We ran r2SCAN ΔSCF on a Zn atom (neighbours O at 1.94, 1.97 and 2.05 Å; H at 1.62 Å; nearest metal Ga at 3.10 Å; 1.62 Å from the defect) at an O vacancy with one H 3.6 Å away (charge -1; as H on metal; the missing O was bonded to 4 Zn; the metals nearest to the vacant site are Zn at 1.6 Å, In at 1.6 Å, Zn at 1.9 Å, Zn at 3.3 Å and Zn at 3.5 Å) in amorphous multicomponent oxide with In, Ga and Zn cations in a mole ratio of 1:3:6 (remark: not checked against measurements; a learned potential made the glass; metals trap two of the electrons, and in HSE06 such forms are almost never as stable as charge +1; without the cell's charged background, about 0.2 eV higher per unit of positive charge) and found that its Zn 2p BE shift vs. mean Zn BE of the defect-free film is -0.12 eV. We ran r2SCAN ΔSCF on r2SCAN+rVV10 geometries on a surface Cu atom (bonded to O; 2.8 Å below the adsorbate-free surface's top heavy atom) beside reacted Si2Cl6 (split into Cl4Si2 (on Cu and O) and 2 × Cl (on Cu)) on bare Cu2O(111) (coverage 0.81 per nm²) (remark: its lab check passed, but had no case like this; another termination may be more stable; the surface is metastable, as it has a lower form; other products may be lower; less sure, as electrons probably drifted into a level that the hole pulls down; less sure for a transition metal in a compound) and found that its binding energy offset of the copper 2p3/2 photoemission peak from the substrate's own peak is -0.09 eV and its Cu 2p3/2 final-state shift vs. the substrate line is 0.16 eV. When gaseous SbH(tBu)2⁺ (doublet, cation of: bis(tert-butyl)hydridoantimony) is calculated with ωB97X-D3(BJ), the antimony–hydrogen distance (centre to ligand) is 1.688 Å, the antimony–carbon distance (centre to ligand) is 2.165 Å, the C–Sb–C angle is 119 ° and the carbon–antimony–hydrogen angle is 105 °. We ran r2SCAN meta-GGA on a-In-Hf-O (In:Hf = 5:1) containing an H_i defect (EF at CBM, ½H2 as reference state, 155-atom structure no. 1) (remark: a learned potential made the glass; the activation energy is too high, to judge by measurements on In-Ga-Zn oxides) and found that its combined formation (lowest) and long-range migration energy, E_f + Eb, in the +1 charge state is 0.12 eV. We ran r2SCAN meta-GGA on an O atom (bonded to 1 In and 2 Ga; 3.04 Å from the defect) at interstitial H (charge -1; as a hydroxyl; nearest metals Ga at 2.4 Å, In at 2.5 Å, In at 2.6 Å, Ga at 3.1 Å and In at 3.2 Å) in amorphous indium gallium oxide with an atomic In:Ga ratio of 1:1 (remark: such values missed their lab check; a learned potential made the glass; metals trap two of the electrons, and in HSE06 such forms are almost never as stable as charge +1; includes a lasting rearrangement of the glass) and found that its ¹⁷O quadrupolar coupling constant C_Q is 4.61 MHz and its EFG tensor asymmetry is 0.15. We ran r2SCAN meta-GGA on S trapped at a vacancy of W in tetragonal tungsten silicide (I4/mmm) (S coordination: 5 Si, incl. E_f(V_W) vs. elemental W, S source: S2 gas) (remark: not checked against measurements; vacancy energies converge slowly with the cell's size in this crystal) and found that its solution energy without ZPE correction is 4.70 eV and its solution energy E_sol including zero-point energy is 4.73 eV. We ran B3LYP-D4/C-PCM with no outer waters on [Al(C2H4NO2)3] (solvent: water) (octahedral, singlet, ligand bound by 3 amine N and 3 carboxyl O; ligand, in any protonation state: glycinate) and found that its bond distance from aluminum to the nearest carboxyl oxygen of the ligand is 1.883 Å, its max r(Al–O) for bound carboxyl O is 1.888 Å, its shortest Al–N(amine) bond length is 2.029 Å and its longest Al–N_amine bond length is 2.046 Å. We ran B3LYP-D4/C-PCM on the first transition state in the aqueous cleavage of the Zr-N bond of ZrF3-NH2 (a cluster model of the oxidised surface of a nitride of Zr) by F⁻ (3 further explicit waters, etchant at 1 mol/L, a path on which the metal first binds the new group; at this point: Zr-F forms) and found that its Zr-N bond distance (bond to the leaving group) is 2.380 Å, its absolute value of the imaginary frequency is 118 cm^-1, its length of the forming Zr–F bond is 2.893 Å and its attack angle relative to the bond to the leaving group is 64 °. When C on O's site next to Si on Hf's site in HfO2 (Pca21) (charge +1, spin 1/2, on the O site with 4 Hf at a mean 2.18 Å, about C1 symmetry, nucleus: O with 3 Hf at 2.07 to 2.13 Å, 2.67 Å from the atom with the most spin) is calculated with DD-PBE0 on HSE06 geometries (remark: the electron may be partly the host's own), the ¹⁷O hyperfine coupling (Axx + Ayy + Azz)/3 is -20.8 MHz, the A_dip(¹⁷O) (A∥ = A_iso + 2A_dip) is -4.99 MHz, the ¹⁷O quadrupole coupling constant is 1.76 MHz and the net unpaired spin inside the atomic Voronoi polyhedron is 0.034 electrons. When a-In-Ga-O (In:Ga = 3:1) containing an O_i defect (mean over 3 sites with 3 In + 1 Ga around the defect's anion, Fermi level at the conduction band minimum, against ½O2) is calculated with HSE06 hybrid DFT (remark: a learned potential made the glass; not checked against measurements, and a related check on crystals missed), the formation energy at charge -2 is -0.31 eV. When N adatom on Si-terminated NbSi2(10-12) at an N precoverage of 5.9 nm⁻² (1.53 nm² surface supercell) is calculated with r2SCAN+rVV10//rev-vdW-DF2 (remark: the same calculation in rev-vdW-DF2 missed its lab check on clean surfaces; the surface itself rearranges; the layer rearranges into a lower form than its reference), the ΔEf [NH3(g)/H2(g) reference] is 0.21 eV and the change in adsorption energy relative to the clean surface (positive = weaker binding) is 0.48 eV. Measurements on AlN (P63mc) find a defect level above the valence band of 2.6 eV (for Mn, deep acceptor, photoionization absorption bands). We ran HSE06 hybrid DFT on a Mn_Al center in wurtzite aluminium nitride (μ_tot(q = 0) = 4 μB, μ_tot(q = -1) = 5 μB) and found that its acceptor level (0/1-) above Ev is 2.29 eV and its acceptor level (0/1-) below Ec is 3.30 eV.